Calculated properties

| compound | system | theory | remark | QCC C_Q for In-115 [MHz] |
|---|---|---|---|---|
| am-InGaZnO4 | In atom (bonded to 4 O and 1 H; to 5 O without the defect; 1.84 Å from the defect) at an O vacancy holding two H (charge 0; as two H on metals; the missing O was bonded to 2 In, 1 Ga and 1 Zn; nearest metals In at 2.1 Å, Zn at 2.2 Å, Ga at 2.3 Å, In at 2.6 Å and Zn at 3.0 Å) | LAK on r2SCAN geometries | such values missed their lab check, which had only other elements; a learned potential made the glass | -254 |